Computed values

## Bi1 In1 O4 [Cmmm], (001) biaxial strain, ε = -0.75%
r²SCAN+D3(BJ) results
theoretical bandgap: 0.0 eV

## Mg1 P2 Sn2 [Cmc2₁]
HSE06 hybrid DFT results
enthalpy of formation: -0.2 eV/atom

## ordered Cs₀.₅Rb₁.₅Se [P4̄m2]
DFT (PBEsol) results
volume: 43 A^3/atom

## H4PbNCl3 [R3], +1.12% shear strain between [1-100] and [0001]
DFT (PBEsol) results
theoretical lowest direct band-gap energy E_dir: 2.899 eV

## MgPt6Ag [Fm-3m]
DFT (PBEsol) results
remark: without LO-TO splitting
ω_max(Γ): 275 cm^-1

## Heusler ScCu2In [Fm-3m]
DFT-LDA results
density of states within about 0.2 eV of the Fermi energy: 0.356 states/eV per atom
average Fermi velocity: 5.979 10⁵ m/s

## Ba2Pd [I4/mmm]
DFT (PBEsol) results
volume: 37 A^3/atom

## sodium cadmium phosphate [I4̄], (100) biaxial strain, ε = +3%
DD-RSH-CAM results
theoretical lowest direct band-gap energy E_dir: 8.229 eV